Relaxed structures from a DFT study of these cases:
- an N vacancy with added 2 F near the interface of SiO2 on GaN(1-100)
- an N vacancy near the interface of SiO2 on GaN(1-100)

They can include metastable forms and reference structures, such as a clean host or a free molecule. Learned potentials proposed many of the starting structures, and made any amorphous part.

A periodic cell (F2Ga80H4N79O70Si35, charge -2, net moment 1 μB), relaxed in r2SCAN:
270
Lattice="12.7344 0 0 0 10.3688 0 -0.7418 0.9081 25.2844" pbc="T T T"
N 10.855 4.705 0.38
Ga 10.885 2.736 0.565
Ga 1.384 2.805 0.64
N 1.371 4.759 0.632
N 4.546 4.879 0.595
Ga 10.906 7.934 0.607
Ga 7.717 8.04 0.642
Ga 1.367 8.054 0.643
N 10.831 9.893 0.605
N 1.462 10.039 0.574
N 7.67 4.635 0.67
Ga 4.574 2.916 0.769
Ga 4.528 8.103 0.807
N 4.608 10.053 0.788
Ga 7.716 2.722 0.911
N 7.681 10.013 0.851
Ga 12.454 5.428 1.445
Ga 12.503 0.246 1.466
N 12.496 2.196 1.532
Ga 9.306 5.377 1.521
N 2.964 2.259 1.642
Ga 2.939 5.494 1.578
Ga 6.14 5.455 1.638
N 9.309 7.325 1.573
N 6.146 7.399 1.642
N 12.507 7.381 1.562
Ga 9.328 0.224 1.688
Ga 2.975 0.31 1.672
N 9.384 2.168 1.689
N 2.907 7.437 1.661
Ga 6.137 0.294 1.802
N 6.094 2.232 1.79
N 12.483 4.792 3.314
N 12.512 9.979 3.334
Ga 12.495 2.832 3.382
N 2.955 4.822 3.406
N 9.316 4.783 3.381
Ga 9.316 7.982 3.414
Ga 12.501 8.015 3.396
Ga 9.349 2.834 3.491
Ga 2.951 2.87 3.474
N 6.129 4.816 3.461
Ga 2.93 8.04 3.488
Ga 6.145 8.019 3.484
N 9.325 9.938 3.481
N 2.959 9.997 3.467
Ga 6.132 2.87 3.575
N 6.134 9.966 3.564
Ga 10.94 0.235 4.334
Ga 1.34 0.259 4.336
N 1.342 2.214 4.339
Ga 1.332 5.438 4.312
Ga 10.918 5.426 4.307
N 10.914 7.373 4.319
Ga 7.749 0.242 4.424
Ga 4.533 0.264 4.431
N 4.524 2.216 4.422
N 7.753 2.199 4.414
N 10.941 2.189 4.367
Ga 7.743 5.433 4.368
Ga 4.53 5.455 4.381
N 1.336 7.389 4.361
N 4.537 7.4 4.381
N 7.737 7.377 4.377
Ga 1.355 2.847 6.184
Ga 7.74 2.841 6.246
Ga 10.916 2.839 6.197
Ga 4.545 2.851 6.247
N 1.352 4.799 6.159
N 4.551 4.801 6.21
N 7.732 4.791 6.203
N 10.905 4.79 6.154
Ga 1.36 8.021 6.2
Ga 4.555 8.027 6.226
Ga 7.721 8.018 6.217
Ga 10.905 8.018 6.153
N 1.366 9.98 6.17
N 4.55 9.977 6.238
N 7.733 9.97 6.24
N 10.92 9.973 6.168
N 2.943 2.202 7.11
N 9.335 2.2 7.149
N 12.501 2.202 7.099
Ga 2.945 5.439 7.113
Ga 6.144 5.435 7.149
Ga 9.328 5.423 7.119
Ga 12.491 5.434 7.092
N 2.965 7.388 7.113
N 9.325 7.375 7.09
N 12.481 7.38 7.059
Ga 2.952 10.617 7.126
Ga 9.338 10.616 7.115
Ga 12.51 10.621 7.081
N 6.147 2.201 7.153
N 6.138 7.387 7.159
Ga 6.139 10.613 7.16
Ga -0.235 2.847 8.927
Ga 2.969 2.845 8.939
N -0.253 4.79 8.932
N 2.959 4.795 8.942
Ga -0.233 8.032 8.885
Ga 9.308 8.021 8.907
N -0.224 9.982 8.899
N 2.983 9.97 8.945
N 9.328 9.977 8.944
Ga 6.146 2.843 8.992
Ga 9.312 2.841 8.992
N 6.151 4.796 8.987
N 9.318 4.787 8.966
Ga 2.99 8.015 8.969
Ga 6.127 8.016 9.023
N 6.147 9.97 8.985
N 1.33 7.386 9.724
N 1.359 2.187 9.793
Ga 1.352 5.465 9.84
N 10.906 7.36 9.796
Ga 1.377 10.596 9.834
Ga 10.94 10.629 9.814
N 4.554 2.177 9.87
N 10.918 2.207 9.888
Ga 7.743 5.409 9.936
Ga 10.907 5.407 9.894
Ga 4.538 5.456 9.904
N 7.761 7.367 9.88
Ga 4.551 10.575 9.933
Ga 7.735 10.624 9.88
N 7.728 2.212 9.953
N 4.56 7.403 10.001
Ga 10.824 8.066 11.54
Ga 1.391 2.843 11.585
Ga 1.758 7.96 11.603
N 1.413 9.936 11.619
N 10.956 9.96 11.624
Ga 10.935 2.814 11.729
Ga 4.533 2.873 11.668
N 1.36 4.809 11.654
N 4.541 4.819 11.705
Ga 7.795 8.029 11.685
N 7.76 9.98 11.692
Ga 7.694 2.845 11.817
N 7.767 4.785 11.802
N 10.881 4.775 11.766
N 4.571 9.943 11.765
Ga 4.557 7.991 12.015
F 12.36 7.172 12.283
N 2.938 2.192 12.504
N -0.172 2.083 12.563
N 9.338 2.148 12.63
N 9.427 7.409 12.641
Ga -0.153 10.456 12.565
Ga 9.366 10.59 12.577
N 6.085 2.15 12.746
Ga -0.195 5.194 12.659
Ga 6.116 5.418 12.691
Ga 2.961 5.62 12.73
N 6.378 7.346 12.747
Ga 6.157 10.54 12.701
Ga 2.946 10.563 12.699
Ga 9.329 5.423 12.802
N 3.705 7.185 13.547
H 9.389 2.434 13.61
Si 2.841 2.881 14.119
O 2.696 4.451 14.096
O -0.11 9.483 14.104
Si 0.014 2.673 14.197
O -0.308 4.249 14.208
O 5.981 4.432 14.221
Si 9.496 8.171 14.246
O 9.533 9.768 14.171
H 2.861 10.185 14.174
Si 5.728 2.863 14.337
O 6.311 9.575 14.25
Si 6.622 8.002 14.389
O 9.291 5.004 14.598
F 0.555 6.973 14.565
O 1.482 2.254 14.762
O 4.226 2.424 14.812
O 10.85 7.623 14.941
O 8.126 7.692 14.949
Si -0.367 8.215 15.003
O 11.67 1.822 15.053
Si 4.082 7.345 15.177
O 5.698 7.163 15.407
O 6.613 2.162 15.47
O 3.914 8.824 15.92
O 3.223 6.295 16.073
Si 9.259 4.663 16.166
O 10.265 3.442 16.487
O 0.002 8.455 16.543
Si 11.329 2.271 16.558
O 7.834 4.091 16.685
Si 7.2 2.629 16.889
O 8.184 1.386 17.159
O 9.652 5.809 17.248
O -0.067 2.813 17.279
O 10.763 1.011 17.396
Si 3.768 9.127 17.491
Si 2.759 6.352 17.607
O 2.51 10.166 17.579
O 1.143 6.413 17.806
Si 0.112 7.665 17.944
O 6.196 2.762 18.14
Si 9.342 0.988 18.17
O 3.358 7.728 18.213
O 3.389 5.078 18.37
O 5.026 9.625 18.409
O 11.431 7.184 18.49
Si 10.041 6.41 18.689
O 9.125 9.889 18.736
Si 0.305 2.56 18.827
Si 1.554 10.094 18.883
O 0.634 1.009 19.047
O 0.643 8.772 18.978
O 1.535 3.471 19.218
O 8.855 7.388 19.177
O 9.326 2.113 19.34
O 4.029 2.724 19.479
Si 3.014 3.971 19.481
Si 5.622 2.487 19.616
O 11.809 2.978 19.768
Si 8.607 8.831 19.828
O 10.285 5.405 19.95
Si 5.631 9.79 19.926
O 5.935 0.996 20.119
O 7.03 9 20.091
O 2.588 9.976 20.097
Si 10.501 2.328 20.437
O 6.248 3.458 20.753
O 3.138 7.257 20.811
O 10.915 0.857 20.929
O 3.049 4.638 20.943
Si 3.108 8.852 21.121
O 8.052 5.296 21.218
O 5.37 5.892 21.177
O 9.478 9.028 21.19
O 4.689 9.265 21.158
Si 9.636 4.966 21.37
O 9.92 3.371 21.524
Si 3.769 5.954 21.503
Si 6.543 4.823 21.552
O 12.06 8.921 21.802
Si 10.734 9.867 21.789
O 2.026 8.938 22.297
O 10.29 5.682 22.701
Si 0.543 9.203 22.862
O 3.412 5.926 23.088
O 0.323 10.809 23.115
O 6.494 4.712 23.17
O 10.521 10.421 23.283
O 2.632 0.911 23.786
O 5.422 11.128 23.843
O 8.203 11.069 23.768
O 8.215 6.556 23.873
Si 9.82 6.44 24.076
O 5.594 6.9 24.12
Si 1.094 1.276 24.236
Si 6.822 5.879 24.238
O 0.438 8.364 24.225
Si 9.736 1.043 24.254
O 10.095 2.604 24.329
O 0.767 2.838 24.32
O 10.357 7.918 24.307
Si 4.003 6.702 24.362
H 7.05 8.765 24.416
Si 6.859 1.208 24.501
Si 4.021 1.34 24.466
O 4.054 2.936 24.503
O 3.45 8.184 24.509
O 6.984 2.781 24.616
H 0.66 6.032 24.96

A periodic cell (F2Ga80H4N79O70Si35, charge -1), relaxed in r2SCAN:
270
Lattice="12.7344 0 0 0 10.3688 0 -0.7418 0.9081 25.2844" pbc="T T T"
N 10.863 4.71 0.403
Ga 10.884 2.737 0.587
N 4.54 4.861 0.597
Ga 10.905 7.939 0.643
Ga 1.368 8.043 0.631
N 10.835 9.892 0.638
N 1.455 10.031 0.592
Ga 1.382 2.795 0.661
N 7.675 4.621 0.688
N 1.368 4.75 0.651
Ga 7.716 8.028 0.67
Ga 4.572 2.902 0.781
Ga 4.528 8.086 0.815
N 4.607 10.035 0.813
Ga 7.713 2.71 0.928
N 7.682 10.001 0.882
Ga 12.504 0.24 1.484
Ga 9.305 5.369 1.534
Ga 12.455 5.424 1.46
N 12.494 2.191 1.556
Ga 6.136 5.44 1.639
Ga 2.941 5.484 1.582
N 9.31 7.316 1.606
N 12.516 7.375 1.581
Ga 9.328 0.219 1.71
Ga 2.972 0.294 1.684
N 2.962 2.244 1.661
N 9.384 2.163 1.712
N 2.902 7.425 1.673
N 6.14 7.383 1.666
Ga 6.133 0.281 1.822
N 6.091 2.219 1.81
N 12.48 4.783 3.332
Ga 12.491 2.822 3.402
N 2.949 4.81 3.416
N 9.318 4.775 3.4
Ga 9.316 7.972 3.444
Ga 12.504 8.006 3.415
N 12.508 9.971 3.356
Ga 9.347 2.825 3.509
Ga 2.946 2.856 3.488
N 6.123 4.805 3.473
Ga 2.921 8.027 3.499
Ga 6.131 8.004 3.506
N 9.323 9.93 3.505
N 2.948 9.984 3.483
Ga 6.125 2.857 3.591
N 6.124 9.953 3.587
Ga 1.329 5.425 4.326
Ga 10.917 5.417 4.328
N 10.922 7.365 4.349
Ga 1.333 0.247 4.357
Ga 4.52 0.248 4.449
Ga 7.742 0.23 4.437
Ga 10.938 0.223 4.359
N 1.337 2.202 4.359
N 4.516 2.201 4.439
N 7.749 2.188 4.428
N 10.939 2.179 4.388
Ga 4.522 5.442 4.391
Ga 7.738 5.422 4.378
N 1.333 7.376 4.387
N 4.519 7.387 4.409
N 7.728 7.365 4.391
Ga 1.345 2.826 6.205
Ga 10.916 2.824 6.219
N 1.347 4.78 6.17
N 4.537 4.785 6.219
N 7.732 4.778 6.213
N 10.908 4.777 6.173
Ga 1.355 8.007 6.228
Ga 7.711 8.005 6.232
Ga 10.911 8.002 6.19
N 1.35 9.964 6.189
N 7.723 9.957 6.249
N 10.92 9.957 6.19
Ga 4.531 2.833 6.264
Ga 7.737 2.827 6.26
Ga 4.522 8.008 6.26
N 4.525 9.959 6.256
N 2.93 2.178 7.128
N 12.497 2.182 7.127
Ga 2.933 5.421 7.13
Ga 6.137 5.417 7.148
Ga 9.33 5.415 7.137
Ga 12.494 5.412 7.119
N 9.316 7.363 7.09
N 12.497 7.36 7.11
Ga 9.329 10.602 7.127
Ga 12.503 10.597 7.124
N 6.138 2.184 7.152
N 9.332 2.188 7.158
N 2.933 7.372 7.18
N 6.117 7.368 7.16
Ga 2.929 10.591 7.155
Ga 6.123 10.595 7.162
N 2.948 4.764 8.949
Ga -0.248 7.985 8.947
Ga 9.308 8.01 8.921
N -0.238 9.945 8.938
N 9.313 9.969 8.943
Ga -0.242 2.826 8.96
Ga 2.948 2.809 8.961
Ga 6.14 2.821 8.992
Ga 9.317 2.83 9.005
N -0.241 4.773 8.956
N 6.147 4.773 8.978
N 9.333 4.773 8.977
Ga 6.101 7.993 9.02
N 2.941 9.941 8.975
N 6.12 9.945 8.977
Ga 2.937 7.994 9.064
N 1.346 2.145 9.831
N 7.734 7.347 9.839
N 10.869 7.354 9.794
N 4.546 2.147 9.861
N 7.723 2.194 9.939
N 10.914 2.211 9.914
Ga 1.357 5.411 9.886
Ga 4.536 5.408 9.897
Ga 7.747 5.395 9.92
Ga 10.919 5.423 9.923
N 1.333 7.348 9.935
Ga 1.351 10.553 9.897
Ga 4.527 10.552 9.925
Ga 7.716 10.606 9.867
Ga 10.911 10.617 9.85
N 4.525 7.357 10.005
Ga 1.4 2.801 11.627
Ga 7.82 8.013 11.635
Ga 11.061 8.033 11.642
N 10.89 10.015 11.646
Ga 4.536 2.8 11.673
N 4.568 4.749 11.686
N 1.418 4.755 11.68
Ga 0.763 8.021 11.74
N 1.34 9.889 11.704
N 4.531 9.897 11.735
N 7.72 9.96 11.664
Ga 7.702 2.824 11.805
Ga 10.94 2.831 11.767
N 7.799 4.761 11.771
N 10.961 4.805 11.805
Ga 4.592 7.957 11.925
N 2.946 2.111 12.512
N -0.176 2.113 12.616
N 9.328 2.158 12.641
N 6.343 7.301 12.64
N 9.429 7.418 12.568
Ga -0.252 10.522 12.622
Ga 9.315 10.587 12.566
N 6.095 2.099 12.72
Ga 3.006 5.434 12.728
Ga 6.155 5.358 12.657
Ga 2.918 10.463 12.715
Ga 6.126 10.5 12.665
Ga -0.112 5.189 12.773
Ga 9.363 5.453 12.761
N 3.426 7.229 13.273
F 0.677 6.78 13.373
H 9.347 2.442 13.623
Si 2.88 2.76 14.146
O 2.796 4.34 14.139
O 5.969 4.368 14.176
Si 9.379 8.133 14.184
O -0.162 9.54 14.151
O 6.206 9.51 14.197
O 9.377 9.736 14.152
H 2.861 10.148 14.198
Si 0.038 2.65 14.273
Si 5.754 2.794 14.323
O -0.23 4.226 14.299
Si 6.512 7.937 14.288
O 9.277 5.086 14.547
O 1.509 2.171 14.789
O 4.274 2.293 14.81
O 7.999 7.614 14.866
O 10.755 7.633 14.865
Si 3.865 7.362 14.961
O 11.676 1.846 15.148
O 5.471 7.043 15.129
Si 11.921 8.686 15.316
O 6.678 2.135 15.448
O 3.864 8.817 15.755
O 3.039 6.337 15.918
Si 9.219 4.769 16.117
O 0.246 7.804 16.151
O 10.257 3.584 16.434
F 11.22 9.597 16.4
Si 11.333 2.444 16.61
O 7.788 4.177 16.578
Si 7.216 2.706 16.856
O 8.244 1.532 17.216
O 9.538 5.903 17.229
O -0.052 3.046 17.263
Si 3.813 9.123 17.346
O 2.59 10.194 17.445
Si 2.83 6.321 17.522
O 10.806 1.311 17.615
Si 0.186 7.506 17.743
O 1.272 6.329 17.974
O 6.197 2.877 18.087
O 3.472 7.706 18.069
O 3.525 5.038 18.227
Si 9.354 1.146 18.281
O 11.506 7.076 18.335
O 5.075 9.645 18.258
O 0.521 8.876 18.513
Si 10.068 6.45 18.648
Si 1.522 10.115 18.658
Si 0.35 2.653 18.779
O 9.14 10.018 18.767
O 0.705 1.093 18.854
O 1.593 3.537 19.195
O 8.968 7.497 19.177
O 4.058 2.709 19.442
Si 3.092 3.996 19.396
O 9.296 2.21 19.507
Si 5.658 2.528 19.56
O 11.876 3.01 19.778
Si 8.635 8.921 19.822
Si 5.655 9.827 19.788
O 10.302 5.454 19.925
O 6.019 1.022 19.978
O 7.036 9.014 20.027
O 2.409 9.841 19.954
Si 10.576 2.395 20.493
O 6.259 3.485 20.729
O 3.192 7.276 20.768
O 3.16 4.678 20.85
O 10.99 0.917 20.972
Si 3.085 8.872 21.019
O 4.636 9.385 20.99
O 8.101 5.296 21.231
O 5.446 5.946 21.198
O 9.474 9.124 21.208
Si 9.698 5.024 21.367
Si 6.587 4.834 21.545
Si 3.835 5.984 21.467
O 10.068 3.459 21.597
O 12.079 8.945 21.794
Si 10.764 9.915 21.797
O 2.07 8.975 22.263
O 10.324 5.772 22.7
Si 0.582 9.215 22.838
O 3.44 5.933 23.052
O 0.339 10.815 23.119
O 6.531 4.703 23.17
O 10.549 10.434 23.31
O 2.634 0.9 23.82
O 8.213 11.05 23.806
O 8.227 6.563 23.912
O 5.427 11.103 23.873
Si 9.834 6.467 24.09
O 5.602 6.883 24.147
Si 6.835 5.866 24.245
O 0.48 8.371 24.206
Si 9.745 1.039 24.277
Si 1.095 1.272 24.25
O 0.768 2.834 24.346
Si 4.007 6.686 24.35
O 10.091 2.602 24.363
O 10.368 7.938 24.351
H 7.052 8.75 24.446
Si 6.864 1.19 24.525
Si 4.027 1.323 24.487
O 4.065 2.919 24.524
O 3.45 8.164 24.523
O 6.979 2.764 24.639
H 0.656 6.014 24.975

A periodic cell (F2Ga80H4N79O70Si35, net moment 1 μB), relaxed in r2SCAN:
270
Lattice="12.7344 0 0 0 10.3688 0 -0.7418 0.9081 25.2844" pbc="T T T"
N 10.87 4.69 0.416
Ga 10.896 2.716 0.59
N 4.544 4.846 0.589
Ga 1.379 8.027 0.634
N 10.847 9.871 0.642
N 1.464 10.014 0.601
Ga 1.392 2.779 0.667
N 7.682 4.602 0.691
N 1.376 4.733 0.657
Ga 10.916 7.92 0.651
Ga 7.731 8.013 0.678
Ga 4.581 2.886 0.782
Ga 4.538 8.07 0.819
N 4.616 10.019 0.821
Ga 7.725 2.692 0.933
N 7.693 9.986 0.889
Ga 12.514 0.223 1.487
Ga 9.313 5.351 1.538
Ga 12.464 5.407 1.464
N 12.505 2.173 1.566
Ga 6.143 5.424 1.632
Ga 2.95 5.469 1.58
N 9.325 7.298 1.623
N 12.528 7.357 1.592
Ga 9.342 0.2 1.714
Ga 2.981 0.279 1.688
N 9.396 2.145 1.719
N 2.973 2.229 1.669
N 2.911 7.409 1.681
N 6.151 7.368 1.673
Ga 6.143 0.265 1.825
N 6.1 2.203 1.815
N 12.495 4.768 3.342
Ga 12.505 2.807 3.405
N 2.961 4.797 3.421
N 9.336 4.76 3.41
Ga 12.518 7.991 3.421
N 12.522 9.955 3.366
Ga 2.958 2.843 3.49
Ga 9.366 2.809 3.513
N 6.137 4.792 3.476
Ga 2.931 8.013 3.503
Ga 6.15 7.99 3.509
Ga 9.34 7.956 3.457
N 9.345 9.915 3.515
N 2.96 9.97 3.492
Ga 6.14 2.844 3.591
N 6.141 9.939 3.596
Ga 1.342 5.412 4.329
Ga 10.936 5.403 4.335
Ga 1.346 0.234 4.361
Ga 4.534 0.235 4.446
Ga 7.762 0.216 4.437
Ga 10.957 0.207 4.369
N 1.351 2.189 4.37
N 4.53 2.189 4.444
N 7.765 2.175 4.433
N 10.956 2.164 4.402
Ga 4.536 5.43 4.387
Ga 7.756 5.408 4.375
N 1.345 7.363 4.406
N 4.533 7.374 4.413
N 7.749 7.351 4.402
N 10.946 7.352 4.38
Ga 1.359 2.816 6.209
Ga 10.94 2.812 6.227
N 1.359 4.77 6.182
N 4.553 4.777 6.223
N 7.756 4.768 6.217
N 10.935 4.767 6.189
Ga 1.364 7.998 6.24
Ga 7.745 7.994 6.232
Ga 10.95 7.989 6.221
N 10.947 9.944 6.21
N 1.365 9.954 6.202
Ga 4.548 2.824 6.261
Ga 7.761 2.816 6.257
Ga 4.54 8 6.252
N 7.75 9.945 6.257
N 4.541 9.95 6.262
N 2.947 2.173 7.137
Ga 2.947 5.409 7.125
Ga 6.159 5.409 7.133
Ga 9.353 5.403 7.137
Ga 12.515 5.407 7.137
N 6.141 7.359 7.149
N 9.348 7.353 7.117
Ga -0.209 10.583 7.144
Ga 2.944 10.588 7.149
Ga 6.146 10.589 7.148
Ga 9.355 10.591 7.133
N 6.158 2.177 7.151
N 9.354 2.177 7.169
N 12.517 2.17 7.151
N -0.202 7.357 7.19
N 2.948 7.361 7.186
Ga 9.347 8.001 8.938
Ga -0.219 2.814 8.976
Ga 2.963 2.808 8.96
Ga 6.167 2.819 8.979
Ga 9.344 2.82 9.008
N -0.216 4.769 8.984
N 2.959 4.764 8.958
N 6.17 4.77 8.972
N 9.358 4.765 8.983
Ga -0.191 7.986 9.047
Ga 2.962 7.992 9.038
Ga 6.137 7.996 8.985
N -0.208 9.937 8.977
N 2.956 9.938 8.977
N 6.143 9.945 8.97
N 9.343 9.957 8.96
N 7.756 7.342 9.833
N 1.372 2.134 9.854
N 4.569 2.159 9.857
N 7.745 2.19 9.938
N 10.936 2.193 9.936
Ga 1.377 5.408 9.901
Ga 4.562 5.411 9.863
Ga 7.768 5.39 9.907
Ga 10.934 5.4 9.939
N 10.914 7.341 9.867
Ga 1.378 10.542 9.916
Ga 4.55 10.568 9.895
Ga 7.737 10.605 9.859
Ga 10.934 10.603 9.869
N 4.552 7.361 9.963
N 1.406 7.354 10.068
Ga 1.405 2.785 11.641
Ga 7.784 8.017 11.617
Ga 4.571 2.816 11.658
N 1.404 4.743 11.699
N 4.578 4.772 11.668
Ga 10.972 8.026 11.695
N 4.538 9.93 11.712
N 7.722 9.96 11.66
N 10.91 9.983 11.676
Ga 7.726 2.816 11.795
Ga 10.953 2.796 11.79
N 7.8 4.754 11.758
N 10.938 4.773 11.816
Ga 4.604 7.995 11.827
N 1.399 9.898 11.75
Ga 1.501 7.991 11.975
N 2.982 2.178 12.532
N -0.148 2.078 12.643
Ga 6.17 5.355 12.634
N 6.272 7.307 12.588
N 9.338 7.403 12.6
Ga -0.225 10.47 12.645
Ga 6.137 10.521 12.65
Ga 9.313 10.566 12.588
N 6.113 2.114 12.711
N 9.338 2.135 12.658
Ga 3.01 5.382 12.656
Ga 2.98 10.572 12.728
Ga -0.152 5.157 12.755
Ga 9.343 5.439 12.771
N 3.149 7.349 13.08
F 0.417 6.9 13.211
H 9.346 2.417 13.642
Si 2.941 2.826 14.173
O 2.899 4.414 14.158
O 6.017 4.387 14.163
Si 6.377 7.934 14.238
Si 9.245 8.107 14.222
O -0.213 9.463 14.152
O 6.098 9.508 14.17
O 9.252 9.711 14.169
H 2.895 10.207 14.197
Si 0.081 2.644 14.296
Si 5.807 2.814 14.319
O -0.201 4.223 14.297
O 9.229 5.149 14.561
O 1.573 2.238 14.811
O 4.327 2.328 14.825
O 5.218 7.023 14.917
Si 3.648 7.467 14.891
O 7.835 7.592 14.869
O 10.619 7.631 14.917
O 11.773 1.802 15.19
Si 11.804 8.676 15.333
O 6.756 2.155 15.417
O 3.785 8.886 15.706
O 2.791 6.468 15.831
Si 9.222 4.758 16.116
O 0.111 7.791 16.178
O 10.202 3.496 16.27
F 11.117 9.647 16.364
Si 11.325 2.441 16.61
O 7.791 4.198 16.618
Si 7.228 2.715 16.861
O 8.225 1.525 17.253
O -0.125 3.142 17.293
O 9.639 5.83 17.254
Si 3.774 9.168 17.32
O 2.566 10.247 17.428
Si 2.716 6.379 17.466
O 10.799 1.331 17.635
Si 0.098 7.58 17.787
O 6.151 2.894 18.034
O 1.197 6.415 18.019
O 3.443 7.727 17.99
O 3.427 5.068 18.094
O 5.05 9.66 18.22
Si 9.348 1.123 18.299
O 11.438 7.186 18.441
O 0.455 8.989 18.463
Si 1.497 10.186 18.645
Si 10.043 6.443 18.692
O 9.166 9.975 18.737
O 0.728 1.188 18.835
Si 0.312 2.732 18.799
O 1.532 3.647 19.216
O 8.877 7.452 19.164
O 4.003 2.76 19.349
Si 3.055 4.061 19.326
O 9.274 2.166 19.539
Si 5.601 2.571 19.511
O 11.838 3.021 19.812
Si 8.616 8.902 19.801
Si 5.632 9.866 19.756
O 5.962 1.067 19.933
O 2.371 9.854 19.932
O 10.298 5.449 19.959
O 7.02 9.068 19.995
Si 10.554 2.37 20.522
O 6.198 3.533 20.677
O 3.207 7.318 20.734
O 3.21 4.743 20.769
O 10.993 0.891 20.976
Si 3.071 8.907 21.004
O 4.614 9.437 20.96
O 8.098 5.276 21.243
O 5.473 6.005 21.2
O 9.473 9.091 21.18
Si 9.69 5 21.395
Si 3.858 6.033 21.439
Si 6.572 4.848 21.536
O 10.038 3.431 21.622
O 12.079 8.924 21.796
Si 10.756 9.883 21.791
O 2.066 8.987 22.255
O 10.332 5.743 22.719
Si 0.578 9.205 22.841
O 3.45 5.952 23.02
O 0.331 10.802 23.131
O 6.504 4.691 23.16
O 10.536 10.399 23.304
O 2.638 0.88 23.827
O 8.218 11.037 23.812
O 8.232 6.528 23.915
O 5.434 11.086 23.882
Si 9.839 6.442 24.103
Si 6.834 5.842 24.244
O 5.61 6.873 24.16
O 0.488 8.356 24.208
Si 9.753 1.015 24.278
Si 1.1 1.257 24.257
Si 4.011 6.677 24.339
O 10.109 2.576 24.37
O 0.778 2.819 24.354
O 10.371 7.915 24.362
Si 6.871 1.179 24.53
Si 4.032 1.304 24.491
O 4.069 2.901 24.527
O 3.453 8.154 24.527
H 7.084 8.726 24.457
O 6.988 2.753 24.642
H 0.661 5.995 24.98
